We ran HSE on MoGeO2 (#166) and found that its average Fermi velocity is 7.421 10⁵ m/s, its isotropic shear modulus μ (Hill approximation) is 90.90 GPa, its aggregate Young's modulus Y (VRH) is 229.9 GPa, its elastic modulus C11 is 320.4 GPa, its elastic modulus C12 is 121.6 GPa and its elastic modulus C13 is 38.71 GPa.